Formula	Symmetry	Functional	Remark	Result
Sr3Pt4In2	C2/m	DFT (r2SCAN)	-	elastic constant C44 34.4 GPa; elastic constant C55 22.1 GPa; elastic constant C66 24.5 GPa; elastic constant C15 0.3 GPa; elastic constant C25 8.5 GPa; elastic constant C35 6.6 GPa
aluminium sulfide (Al2S3)	Fddd	DFT (r2SCAN)	-	m_e* (DOS) 0.98 m₀; effective DOS N_c (T = 300 K) 2.4e+19 per cm³; energy distance from the lowest conduction band to the next 0.00 eV; effective mass of a hole (m*_h) 0.96 m₀; DOS effective mass m*_DOS (holes) 3.1 m₀; effective density of states at the valence band edge at room temperature 1.3e+20 per cm³
Y5RuAg4	P4/mmm	DFT (r2SCAN)	-	formation energy per atom -0.34 eV atom⁻¹
Cu3Mo2O9	Pnma	r²SCAN shifted to the HSE06 gap	-	n_a(589 nm) 2.08; b-axis refractive index at 589 nm 2.18; real part of the refractive index for E ∥ c at 589 nm 2.13
MnIn2GeO6	R3	r²SCAN+U	-	spacing between the uppermost valence band and the next one of like spin 0.06 eV
Rb3Lu(BO3)2	P-3m1	DFT (r2SCAN)	-	CBM effective mass 0.55 m₀
Ag6InGa2	P-1	DFT (r2SCAN)	-	bare conduction-electron plasma energy E_p 6.01 eV; smallest eigenvalue of the unscreened plasma frequency tensor 5.29 eV; energy of the lowest plasmon mode 9.57 eV; plasmonic FOM (−Re ε/Im ε) at 633 nm 0.90; absorptance averaged over the solar spectrum in the opaque limit 24 %; visible transmittance T_vis at a film thickness of 10 nm 22 %
Sc10Al3Sb3	P-62m	DFT (r2SCAN)	metallic, and in good metals electrons carry most of the heat	ratio of bulk to shear moduli (K/G) 1.37; speed of longitudinal sound waves 6.03 km s⁻¹; speed of sound (transverse waves) 3.67 km s⁻¹; Debye sound velocity v_D 4.05 km s⁻¹; Debye temperature 428 K; glass limit of κ_lat 0.94 W m⁻¹ K⁻¹
SrMg6Ge2	P4/mmm	DFT (r2SCAN)	-	real part of the dielectric constant at a wavelength of 633 nm -5.2; imaginary permittivity ε″ at 633 nm 32
KBiMgF6	P-31c	DFT (r2SCAN)	-	principal component of the electric field gradient at the potassium site -0.022 ×10²¹ V/m²; (V_xx − V_yy)/V_zz at the K site 0.00; magnitude of e²qQ/h at the K site 0.032 MHz; highest NQR transition frequency for K 0.016 MHz; principal component of the electric field gradient at the bismuth site 17.3 ×10²¹ V/m²; (V_xx − V_yy)/V_zz at the Bi site 0.00
Y3SbTe2	P-3m1	r²SCAN+rVV10	-	bare conduction-electron plasma energy E_p 4.88 eV; smallest eigenvalue of the unscreened plasma frequency tensor 4.77 eV; energy of the lowest plasmon mode 1.57 eV; optical transparency window width ΔE above the plasmon 0.00 eV; absorptance averaged over the solar spectrum in the opaque limit 54 %; visible transmittance T_vis at a film thickness of 10 nm 60 %
TaVMn2	P4/mmm	DFT (r2SCAN)	-	absorptive part of the interband relative permittivity at 0.5 eV 12; absorptive part of the interband relative permittivity at 0.75 eV 13; absorptive part of the interband relative permittivity at 1 eV 19; absorptive part of the interband relative permittivity at 1.25 eV 33; absorptive part of the interband relative permittivity at 1.5 eV 43; absorptive part of the interband relative permittivity at 2 eV 41